First-principles data

crystal  system  theory  remark  result
hexagonal lanthana  nearest-neighbor Hf_La–Zr_La pair, charge +1, spin 1/2, about Cs symmetry, nucleus: O with 1 Zr at 2.07 Å and 3 La at 2.40 to 2.44 Å, 2.07 Å from the atom with the most spin, mean of 2 alike  HSE06  this charge is never the stable one  Fermi contact hyperfine coupling a_iso of ¹⁷O -3.09 MHz; axial component of the ¹⁷O hyperfine tensor, (A∥ − A_iso)/2 -4.61 MHz; site spin magnetisation (Voronoi-cell integration) 0.069 electrons; spin-up minus spin-down p occupation in the atom's PAW sphere 0.017 electrons
O-site N in amorphous In-Zn mixed oxide ([In]:[Zn] = 1:5)  4-fold O site, pre-defect distances 2.08/2.08 Å to Zn and 2.20/2.31 Å to In  r²SCAN  a learned potential made the glass; not checked against measurements, and a related check on crystals missed; a single hole may be bound too weakly; one site in one model; includes a lasting rearrangement of the glass  donor level (0/1+) below E_c 0.43 eV; donor level (0/1+) above E_v 0.53 eV
amorphous Ga2O3  O atom (bonded to 2 Ga at 1.79 to 1.84 Å), defect-free, quenched sample 6  LAK on r2SCAN geometries  such values missed their lab check; a learned potential made the glass  ¹⁷O quadrupolar coupling constant C_Q -5.64 MHz
the gas-phase reaction Ru(C2H5)Cp(CO)2 + Si(OH)3(Si(OH)3) → Ru(Si(OH)3)Cp(CO)2 + Si(OH)3(CH2CH3)  second reactant: a molecular model of an oxygen vacancy, which is an Si-Si bond; surface modeled: silica  PBE0-D3(BJ)//ωB97X-D3(BJ)  not checked against measurements  enthalpy of reaction at 298 K -150.3 kJ mol⁻¹
Si-site vacancy in the interface region of SiO2 on a 4H-SiC(1-100) substrate  in 4H-SiC, d = 3.7 Å from interface 1, site CN = 4 (C)  HSE06  one site in one model; the defect moves or rebonds away from this site; this method missed its lab check  trap energy E_T − E_V for the +2/+1 transition, with E_V of 4H-SiC 1.19 eV; +2/+1 ionization level below the CBM of 4H-SiC 1.94 eV; thermodynamic transition level ε(+2/+1) relative to the valence band maximum of amorphous SiO2 3.35 eV; trap level (+2/+1) below E_C of a-SiO2 4.12 eV; trap energy E_T − E_V for the +1/0 transition, with E_V of 4H-SiC 1.97 eV; +1/0 ionization level below the CBM of 4H-SiC 1.16 eV
CH3NH2(ads) → CH2NH2(ads) + H(ads) on tetragonal MoSi2(110) (Mo/Si termination)  -  rev-vdW-DF2  not checked against measurements  ΔE_r (each adsorbed species calculated separately) 0.50 eV
hydroxylated monoclinic ZrO2 (001) surface with a bridging-OH density of 7.5 nm⁻²  recoil ejection of H from the surface, H recoil perpendicular to and away from the surface, outermost site, 1 H–O surface bond, cell area 1.07 nm², 0 K  RPBE on r2SCAN geometries  not checked against measurements  unrelaxed binding energy of H (cost of removal as a neutral atom, all atoms fixed) 4.87 eV
Co6 cluster on a (101)-oriented α-cristobalite SiO2 substrate with NH2 at an areal density of 4.9 nm⁻²  putative global minimum, unreacted with the surface  r2SCAN+rVV10  this method missed its lab check; may include a change of the surface itself; the surface is metastable, as it has a lower form  energy gain per atom on clustering of isolated adatoms (positive if clustering is favorable) 1.24 eV; ΔE for detaching one adatom to infinite separation on the surface 2.25 eV; mean adsorption energy per atom relative to free atoms (positive = exothermic) 2.76 eV; energy to split into supported clusters of 3 and 3 atoms 3.79 eV
Ni solute at the Σ9 (111)/(-1-15)[1-10] asymmetric tilt GB in fcc Cu  1 solute atom per 1.00 nm²  RPBE  only its sign in r2SCAN was checked against measurements  Rice-Wang change in cleavage work per impurity atom (negative when embrittling), impurity at its minimum-energy site on either cleaved surface 0.00 eV
180°-rotated PbBr2 homobilayer of CdI2 type in the AbC AcB stacking  stacking sequence read from the bottom up, capital letters denote anions  optB86b-vdW  not checked against measurements; sensitive to the choice of valence shells  interlayer gap Δz between the interfacial atomic planes 2.952 angstrom
TiN(001)/m-HfO2(010)/TiN(001) (+3.7 O/nm²)  Hf atom (bonded to 7 O at 2.15 to 2.28 Å and 1 N at 2.19 Å; bonded to the added N; 3.1 Å into the monoclinic HfO2(010) from the electrode's outer plane) at N on O's site (2.1 Å into the monoclinic HfO2(010) from the electrode's outer plane) in a stack  LAK ΔSCF on r2SCAN geometries  atoms' shifts narrowly missed their lab check; one small model of the interface; the oxide's binding energies are probably too high  E_B^F(Hf 4f, solid) − E_B^V(Hf 4f, HfF4 gas) -8.14 eV
H-terminated Si(111) (one H per surface Si atom)  etch step (*Si)3Si• + IF5(g) → (*Si)3SiF + IF4(g) (the dangling bond taking F from IF5), 1.15 nm² slab model  r2SCAN+rVV10  -  Si-F distance at the transition state (a bond that the reaction forms) 2.55 Å; fluorine–iodine separation in the transition state for the bond that breaks 1.92 angstrom